DFT results

When Ga2S2Te (space group I4_1md) (-3% biaxial strain in (110), no Poisson relaxation) is calculated with HSE06, the average nearest-neighbor distance is 2.328 Å, the shortest Ga–X distance (X in the first shell) is 2.273 Å and the longest Ga–X distance (X = first-shell neighbor) is 2.549 Å.
When Sn6Ge5Si5 (space group P3m1) (+2% biaxial strain in (0001), no Poisson relaxation) is calculated with r²SCAN, the average nearest-neighbor distance is 2.559 Å, the shortest Si–X distance (X in the first shell) is 2.388 Å and the longest Si–X distance (X = first-shell neighbor) is 2.640 Å.
When MgZn4SSe4 (space group I-4m2) (on the lattice of CdZn4SSe4) is calculated with PBEsol, the average nearest-neighbor distance is 2.438 Å and the average of the 4 shortest interatomic distances from the Mg site is 2.558 Å.
We ran r²SCAN on Pb2CdSnTe4 (space group Cccm) (under uniaxial strain of +1.6% in the [100] direction, other dimensions fixed) and found that its average nearest-neighbor distance is 3.149 Å, its shortest Sn–X distance (X in the first shell) is 3.151 Å and its longest Sn–X distance (X = first-shell neighbor) is 3.216 Å.